{"formula": "[Ru(H2NSO3)(H2O)5]2+ (solvent: water)", "case": "octahedral, doublet, ligand bound by 1 amide N; ligand, in any protonation state: sulfamate", "xc": "ωB97M-V/SMD//B3LYP-D4 with no outer waters", "Wiberg bond order from Ru to the ligand's amide N": 0.43, "smallest WBI between Ru and a coordinated water molecule": 0.31, "largest Ru–water Wiberg bond order": 0.44}